Calculated properties

At the r2SCAN+rVV10 level, Pm-3m YPd3(111) on Pm-3m LaPd3(111) shows an ideal work of separation of 3.27 J/m², a minimum distance across the interface d_min of 2.89 Å and a ΔΦ (film relative to the substrate) of 0.447 eV. According to r2SCAN+rVV10, P4/mmm NbIr(101) on C2/m Ga2O3(100) (remark: this method failed a lab check: work of separation) has an ideal work of separation of 1.85 J/m². According to r2SCAN+rVV10, Pnma TcP3(100)/I-42d MgSiAs2(100) has an ideal work of separation of 1.53 J/m², a minimum distance across the interface d_min of 2.25 Å and an interface dipole Δ of 0.121 eV. At the r2SCAN+rVV10 level, F-43m CdTe(100) on P4/nmm CaHI(001) shows an ideal work of separation of 0.190 J/m², a minimum distance across the interface d_min of 3.41 Å and an interface dipole Δ of 0.262 eV. According to r2SCAN+rVV10, CuAu(101) on a Cu2O(111) substrate (remark: this method failed a lab check: a work of adhesion's change between two substrates) has an ideal work of separation of 1.80 J/m² and an effective work of adhesion min(W_sep, 2γ_metal) of 1.80 J/m². According to r2SCAN+rVV10, Pm-3m CoAl(110)/R-3m NaInSe2(01-12), fit 3 (remark: this method failed a lab check: work of separation) has an ideal work of separation of 1.32 J/m². At the r2SCAN+rVV10 level, Pm-3m Ti3AlC(100)/Fm-3m Cu(111), fit 4 shows an ideal work of separation of 3.16 J/m², a minimum distance across the interface d_min of 2.39 Å and a ΔΦ (film relative to the substrate) of -0.963 eV. According to r2SCAN+rVV10, I4/m Ti5Se4(110)/P6_3/mmc Ru(10-10) has an ideal work of separation of 2.71 J/m², a minimum distance across the interface d_min of 2.43 Å and a ΔΦ (film relative to the substrate) of -1.34 eV. At the r2SCAN+rVV10 level, I4/mcm Co2B(101)/Fm-3m Al(111) shows an ideal work of separation of 4.07 J/m², a minimum distance across the interface d_min of 2.18 Å and a ΔΦ (film relative to the substrate) of 0.402 eV. According to r2SCAN+rVV10, R-3m SrSn2As2(0001)/Pm-3m RbAu(110) (remark: this method failed a lab check: work of separation) has an ideal work of separation of 0.472 J/m². At the r2SCAN+rVV10 level, C2/m Zn2V2O7(021)/Pa-3 SrN2O6(110) shows an ideal work of separation of 0.603 J/m², a minimum distance across the interface d_min of 2.08 Å and an interface dipole Δ of 0.554 eV. At the r2SCAN+rVV10 level, F-43m ZnSe(110)/P2_1/c Ca3WO6(010) shows an ideal work of separation of 1.12 J/m², a minimum distance across the interface d_min of 1.92 Å and an interface dipole Δ of 1.14 eV. According to r2SCAN+rVV10, Ag(001) on an ε-TaN-type TaN(10−11) substrate has an ideal work of separation of 1.99 J/m², an effective work of adhesion min(W_sep, 2γ_metal) of 1.99 J/m², a wetting angle of 57.3 ° and an equilibrium interface separation deq of 1.80 Å. At the r2SCAN+rVV10 level, R-3m LiPb(10-11) on C2221 Y3TaO7(010) (remark: this method failed a lab check: work of separation) shows an ideal work of separation of 0.895 J/m². According to r2SCAN+rVV10, I4_1/amd YVO4(100)/Ibam Ba2ZnAs2(010) has an ideal work of separation of 0.707 J/m², a minimum distance across the interface d_min of 2.78 Å and an interface dipole Δ of 1.75 eV. According to r2SCAN+rVV10, Fm-3m CrN(100)/Imma Zn2SnO4(001) [spinel (100)] has an ideal work of separation of 3.03 J/m², a minimum distance across the interface d_min of 2.08 Å and an interface dipole Δ of 0.222 eV.